DFT results

1. LiLa2ReO6 (space group P21/c), neutral O vacancy (site 2 of 3), 40-atom cell: r²SCAN average outward breathing displacement of the defect's nearest neighbours 0.054 angstrom, largest host-atom relaxation distance 0.191 angstrom
2. Ti2WIn (space group P4/mmm), neutral W-on-In antisite, 32-atom cell: r²SCAN average outward breathing displacement of the defect's nearest neighbours -0.054 angstrom, largest host-atom relaxation distance 0.095 angstrom
3. Pd2ZnZr3 (space group #99), neutral Zn monovacancy, 24-atom simulation cell: r²SCAN average outward breathing displacement of the defect's nearest neighbours -0.040 angstrom, largest host-atom relaxation distance 0.265 angstrom
4. Al3In2N5 (space group #119), neutral N monovacancy (site 3 of 3), 50-atom simulation cell: r²SCAN average outward breathing displacement of the defect's nearest neighbours 0.025 angstrom, largest host-atom relaxation distance 0.259 angstrom
5. Sc3PtZn3Si2 (space group P31m), neutral Sc vacancy, 27-atom cell: r²SCAN average outward breathing displacement of the defect's nearest neighbours -0.024 angstrom, largest host-atom relaxation distance 0.099 angstrom
6. HfMo6Ta5 (space group #71), neutral Ta monovacancy (site 3 of 3), 24-atom simulation cell: r²SCAN average outward breathing displacement of the defect's nearest neighbours -0.052 angstrom, largest host-atom relaxation distance 0.074 angstrom
7. Al2Ga2In3Sb7 (space group #8), neutral Ga-on-Sb antisite (site 4 of 7), 42-atom simulation cell: r²SCAN average outward breathing displacement of the defect's nearest neighbours -0.184 angstrom, largest host-atom relaxation distance 0.282 angstrom
8. La2CdZnAs2O2 (space group P-4m2), neutral As vacancy, 32-atom cell: r²SCAN average outward breathing displacement of the defect's nearest neighbours -0.208 angstrom, largest host-atom relaxation distance 0.649 angstrom
9. Al7As5P2 (space group #119), neutral Al-on-As antisite (site 2 of 3), 70-atom simulation cell: HSE average outward breathing displacement of the defect's nearest neighbours 0.113 angstrom, largest host-atom relaxation distance 0.170 angstrom
10. PdSb5Ti10 (space group #5), neutral Ti-on-Sb antisite (next to 10 Ti), 32-atom simulation cell: r²SCAN average outward breathing displacement of the defect's nearest neighbours -0.083 angstrom, largest host-atom relaxation distance 0.230 angstrom
11. Ta3IrRh2 (space group P4/mmm), neutral Ta vacancy (next to 8 Rh and 4 Ta), 24-atom cell: r²SCAN average outward breathing displacement of the defect's nearest neighbours -0.074 angstrom, largest host-atom relaxation distance 0.120 angstrom
12. Mo2W5 (space group #166), neutral W monovacancy (next to 4 Mo and 4 W), 28-atom simulation cell: r²SCAN average outward breathing displacement of the defect's nearest neighbours -0.010 angstrom, largest host-atom relaxation distance 0.032 angstrom
13. Ta2TiW5 (space group #139), neutral Ti monovacancy, 32-atom simulation cell: r²SCAN average outward breathing displacement of the defect's nearest neighbours -0.078 angstrom, largest host-atom relaxation distance 0.078 angstrom
14. Cu3ScY2 (space group #123), neutral Y monovacancy, 24-atom simulation cell: r²SCAN (remark: doubtful: the result may have an error that comes from the set-up or the analysis) average outward breathing displacement of the defect's nearest neighbours 0.092 angstrom
15. GaInNi6 (space group #123), neutral In-on-Ni antisite (next to 4 In and 8 Ni), 32-atom simulation cell: r²SCAN average outward breathing displacement of the defect's nearest neighbours 0.064 angstrom, largest host-atom relaxation distance 0.140 angstrom
16. PSU (space group #129), neutral P-on-S antisite, 24-atom simulation cell: GGA-PBEsol average outward breathing displacement of the defect's nearest neighbours -0.009 angstrom, largest host-atom relaxation distance 0.054 angstrom
17. Hf3Ir12Sc (space group #123), neutral Ir monovacancy (site 3 of 5), 32-atom simulation cell: r²SCAN average outward breathing displacement of the defect's nearest neighbours -0.026 angstrom, largest host-atom relaxation distance 0.059 angstrom
18. Y2Sc2BBr5 (space group C2/m), neutral Sc-on-Y antisite, 30-atom cell: r²SCAN average outward breathing displacement of the defect's nearest neighbours -0.068 angstrom, largest host-atom relaxation distance 0.132 angstrom
19. B2SeTi5 (space group #140), neutral Se-on-Ti antisite (3-fold site), 32-atom simulation cell: r²SCAN average outward breathing displacement of the defect's nearest neighbours 0.197 angstrom, largest host-atom relaxation distance 0.273 angstrom
20. CaCuLaSSe2 (space group #63), neutral Cu monovacancy, 36-atom simulation cell: r²SCAN average outward breathing displacement of the defect's nearest neighbours 0.143 angstrom, largest host-atom relaxation distance 0.191 angstrom
21. Ca3Ga3GePd2 (space group #157), neutral Ge-on-Ga antisite, 27-atom simulation cell: r²SCAN average outward breathing displacement of the defect's nearest neighbours -0.002 angstrom, largest host-atom relaxation distance 0.041 angstrom
22. LiNbO6Sc2 (space group #146), neutral Sc monovacancy (site 2 of 2), 40-atom simulation cell: HSE average outward breathing displacement of the defect's nearest neighbours 0.196 angstrom, largest host-atom relaxation distance 0.747 angstrom
23. Al6As6GaP (space group #160), neutral As-on-Al antisite (site 3 of 6), 42-atom simulation cell: r²SCAN average outward breathing displacement of the defect's nearest neighbours 0.141 angstrom, largest host-atom relaxation distance 0.196 angstrom
24. S7TeVW3 (space group #156), neutral S monovacancy (site 4 of 7), 36-atom simulation cell: r²SCAN+D3(BJ) average outward breathing displacement of the defect's nearest neighbours -0.026 angstrom, largest host-atom relaxation distance 0.037 angstrom
25. Pd3CuZn (space group Cmcm), neutral Pd vacancy (site 2 of 3), 30-atom cell: r²SCAN average outward breathing displacement of the defect's nearest neighbours -0.053 angstrom, largest host-atom relaxation distance 0.126 angstrom
26. Cd6STe5 (space group C222), neutral Cd vacancy (next to 4 Te), 24-atom cell: r²SCAN average outward breathing displacement of the defect's nearest neighbours -0.202 angstrom, largest host-atom relaxation distance 0.277 angstrom
27. MgPb3Se2Te2 (space group #160), neutral Te-on-Pb antisite (site 2 of 3), 32-atom simulation cell: r²SCAN average outward breathing displacement of the defect's nearest neighbours -0.006 angstrom, largest host-atom relaxation distance 0.425 angstrom
28. Pt2Se3Te (space group #156), neutral Pt-on-Te antisite (site 2 of 2), 36-atom simulation cell: r²SCAN+D3(BJ) average outward breathing displacement of the defect's nearest neighbours -0.123 angstrom, largest host-atom relaxation distance 0.283 angstrom
29. Cu7O12Y (space group #204), neutral O monovacancy, 40-atom simulation cell: r²SCAN average outward breathing displacement of the defect's nearest neighbours 0.009 angstrom, largest host-atom relaxation distance 0.219 angstrom
30. Mg3MoO6 (space group #146), neutral Mo monovacancy, 70-atom simulation cell: GGA-PBEsol average outward breathing displacement of the defect's nearest neighbours 0.302 angstrom, largest host-atom relaxation distance 0.367 angstrom
31. Ba8Pt5 (space group Amm2), neutral Ba vacancy (4-fold site), 26-atom cell: r²SCAN average outward breathing displacement of the defect's nearest neighbours 0.300 angstrom, largest host-atom relaxation distance 0.336 angstrom
32. Ba4SbSe2Br (space group I4/mmm), neutral Ba vacancy (next to 2 Br, 2 Sb and 2 Se), 32-atom cell: GGA-PBEsol average outward breathing displacement of the defect's nearest neighbours 0.136 angstrom, largest host-atom relaxation distance 0.312 angstrom